Simulation summary

Task: estimate the r²SCAN result for Mg₂CdZnO₄ (space group Cm).
Answer: ΔHf -2.11 eV per atom

Q: What does r²SCAN give for GaAlIn₂PAs₃ (space group Pmm2)?
A: The wavenumber of the lowest-lying optical phonon at the Brillouin zone centre (negative if imaginary) is 57.12 cm^-1.

Task: estimate the r²SCAN result for Cs₄Na₂Li₂TeSe₃ (space group Fmm2) (at 1.5 GPa).
Answer: wavenumber of the lowest-lying optical phonon at the Brillouin zone centre (negative if imaginary) 46.39 cm^-1

Task: estimate the r2SCAN+SOC result for Cu₂HgPbS₄ (space group I-42m).
Answer: mean density of states in a window of roughly ±0.2 eV centred on EF 0.229 states/eV per atom

Q: What does r²SCAN give for Co₆In₂CN (space group Fm-3m)?
A: The volumetric mass density is 8.996 g/cc, the ⟨dNN⟩ is 2.072 Å, the lattice constant a is 7.662 Å, the average distance from N to its 6 nearest neighbors is 1.913 Å and the average distance from C to its 6 nearest neighbors is 1.919 Å.

Task: estimate the PBEsol result for Ti₃Sn (space group Pm-3m) (+0.5% uniaxial strain along [111]) (remark: doubtful).
Answer: mean carrier speed at the Fermi energy 1.905 10⁵ m/s

Q: What does r2SCAN+rVV10 give for ScIn₃Bi₂O₄ (space group Amm2)?
A: The ΔHf is -1.45 eV per atom.

Task: estimate the PBEsol+D3(BJ) result for Rb₂CdF₂I₂ (space group I4/mmm).
Answer: atomic volume 26.1 A^3/atom

Task: estimate the EAM (force field) result for Fe3MoAl2 (space group P3m1).
Answer: atomic volume 13.5 A^3/atom

Task: estimate the LDA result for KRuO₃ (space group P2₁/m).
Answer: total magnetic moment per atom 0.00 μB per atom

Q: What does AM05 give for AuZn₃ (space group Pm-3m) (remark: without LO-TO splitting)?
A: The top zone-centre optical mode is 179 cm^-1.

Task: estimate the HISS result for Ga₃AlBAs₅ (space group Imm2).
Answer: calculated lowest direct band-gap energy E_dir 1.569 eV